DFT results

BEEF-vdW predicts that B1 silver fluoride has a calculated minimum direct band gap of 1.40 eV. In experiments on it, the smallest direct gap is 4.63 eV (single crystal, direct transition at zone centre).
PBE0 gives ZnAs (Pbca) a calculated minimum direct band gap of 1.93 eV.